Calculated properties

Crystal; Case; Method; Remark; Relative activation energy for vacancy hopping vs Ni (barrier difference less binding) [eV]
substitutional Pd on the Ni site in amorphous Ni55W45; average over sites; DFT-r2SCAN; "this method missed its lab check; a learned potential made the glass; some hops end in hardly any well; only 2 sites gave a value; sites were chosen for an easy hop of the host's atom"; -0.10
Ag on Ni's site in amorphous Ni60Nb40; mean over sites; DFT-r2SCAN; "this method missed its lab check; a learned potential made the glass; only 1 site gave a value; sites were chosen for an easy hop of the host's atom"; -0.53